Task: estimate the r2SCAN+rVV10 result for the reaction CCTBA → Co2(CO)5(C6H10)* + CO (CCTBA = dicobalt hexacarbonyl tert-butylacetylene) on amorphous SiO2 surface with an OH density of 4.1 nm⁻² (supercell area of 1.45 nm²) (remark: one patch of a glass that a learned potential made; the saddle may be that of another motion; the slab has a lower form).
Answer: d_TS(Co–O) of the bond formed in the reaction 3.46 Å, d_TS(Co–C) of the bond cleaved in the reaction 3.58 Å, lower bound on the imaginary frequency of the transition state 31 cm⁻¹ and ZPE correction to the transition-state energy, relative to the separated reactants -0.05 eV